DFT results

We ran PBEsol ΔSCF on r2SCAN+rVV10 geometries on a surface Hf atom (bonded to 6 O, and to F of the adsorbate; 1.8 Å below the adsorbate-free surface's top heavy atom) beside intact adsorbed SF4 on hydroxylated monoclinic HfO2(-111) surface (2.3 terminal OH/nm², 2.3 bridging OH/nm²) (coverage 0.76 per nm²) (remark: its lab check passed, but had no case like this; partly dissociated, with a bond stretched by over 18%; at best metastable, as a reacted form is lower; less sure for a transition metal in a compound) and found that its ΔE_B(Hf 4f7/2) relative to the substrate line is 0.17 eV.